DFT results

Crystal & Symmetry & Theory & Result \\
\hline
BiLa$_{3}$N & P6$_{3}$/mmc & r2SCAN+rVV10 & total spin magnetic moment with spin-orbit coupling 0.61 μB per formula unit \\
CuC$_{8}$H$_{16}$S$_{4}$Br & I4 & r2SCAN+rVV10 & ∂E$_{g}$/∂p 11.8 meV/GPa; theoretical volumetric deformation potential of the energy gap -0.19 eV; theoretical direct-gap volume deformation potential a$_{V}$ -0.35 eV; bulk modulus 16.3 GPa \\
Cl6 H2 Mn1 & C2/c & r2SCAN+U+rVV10 & electron effective mass m* 10.00 mₑ \\
RhCaAs & P2$_{1}$3 & r²SCAN & Bader volume averaged over Ca sites 14.7 Å^3; Bader volume averaged over Rh sites 25.6 Å^3; Bader volume averaged over As sites 24.1 Å^3 \\
Zn$_{2}$AgLa$_{5}$ & Ibam & r²SCAN & Zn 3d electron count per atom (filled states) 9.9; occupied Zn 3d band center relative to the Fermi level -7.18 eV \\
LaAt3 & Cmcm & r2SCAN+rVV10 & hole effective mass along the c axis 0.23 mₑ; hole effective mass along the b axis 1.3 mₑ; m$_{h}$* along a 2.0 mₑ \\
SnPaLi$_{2}$Cl$_{8}$ & P$\bar{1}$ & r2SCAN+rVV10 shifted to the HSE06 gap & refractive index n (λ → ∞) 1.77; ε$_{∞}$ 3.13; refractive index at a wavelength of 589 nm 1.80; long-wavelength Δn 0.085; birefringence value (Δn) at λ = 589 nm 0.094; reciprocal dispersive power 35 \\
Ga$_{2}$Cs$_{2}$As$_{2}$O$_{7}$ & Imm2 & r²SCAN & energy separation between the two highest valence bands 0.28 eV \\
Fe$_{2}$KCsS$_{4}$ & C2 & r2SCAN+rVV10 & S 3p electron count per atom (filled states) 4.9; occupied S 3p band center relative to the valence band maximum -2.52 eV \\
OsNbB & Pbam & r²SCAN & Nb 4d electron count per atom (filled states) 4.1; occupied Nb 4d band center relative to the Fermi level -3.81 eV; Os 5d electron count per atom (filled states) 6.9; occupied Os 5d band center relative to the Fermi level -3.81 eV; B 2p electron count per atom (filled states) 2.5; occupied B 2p band center relative to the Fermi level -5.05 eV \\
RuCrBaP$_{2}$ & I$\bar{4}$m2 & r²SCAN & worst-axis ρ$_{0λ}$ 73.8 ×10⁻¹⁶ Ω m² \\
AuRhHf$_{2}$ & P4/mmm & r²SCAN & closest Hf–Rh contact distance 2.81 angstrom; closest Hf–Au contact distance 2.95 angstrom \\